Formula, Case, Theory, Remark, Result
"Cl-covered Si₀.₅Ge₀.₅(001)-2×1, coherently strained to Si (−2.0% in-plane strain)", "reaction SiH4(g) + Cl* → H* + SiH3Cl(g) (exchange with a surface group; the two bonds swap partners) at a surface Si atom, 2.36 nm² cell", ωB97M-V//r2SCAN+rVV10, not checked against measurements; one random arrangement of the alloy, energy barrier measured from the adsorbed state 1.58 eV; energy of the transition state above the separated reactants 1.43 eV; activation energy of the reverse reaction starting from the adsorbed products 1.62 eV; overall kinetic barrier for reaction and desorption (largest cumulative climb between any state and a later one) 1.58 eV
"H-covered Si(110) surface, apart from the reacting sites", "reaction GeH3* → GeH* + H2(g) (elimination from an adsorbed fragment; the group's H leaves with one of its own H atoms) at two bonded surface atoms (Si-GeH3 and Si-H), 1.25 nm² cell", ωB97M-V//r2SCAN+rVV10, not checked against measurements; a higher saddle may lie on the way; the saddle covers only part of the step; the surface rearranged as it relaxed, Ea 1.85 eV; activation energy of the reverse reaction starting from the adsorbed products 0.49 eV
"silanol-terminated SiO₂(101) in the α-cristobalite structure, αOH = 4.9 OH/nm² (single silanols only)", "reaction O-H* + SiMe3Cl + NH3 → O-SiMe3* + NH3·HCl (first ligand exchange), 1.63 nm² cell", ωB97M-V//r2SCAN+rVV10 with a CCSD(T) cluster correction, r2SCAN+rVV10 missed its lab check on barriers; a higher saddle may lie on the way; the saddle covers only a later part of the step, activation barrier relative to the start of the reaction pathway 1.11 eV; energy of the transition state above the separated reactants -0.37 eV; activation energy of the reverse reaction starting from the adsorbed products 1.22 eV
native copper oxide modeled as Cu₂O(100) with 5.6 bridging OH nm⁻², "reaction RuCp2 → Ru(C5H5)* + C5H5* (RuCp2 = bis(cyclopentadienyl)ruthenium), 1.43 nm² cell", optB88-vdW//r2SCAN+rVV10, r2SCAN+rVV10 missed its lab check on barriers, reaction barrier from the adsorbed state 2.62 eV; saddle-point energy relative to the isolated reactants 1.76 eV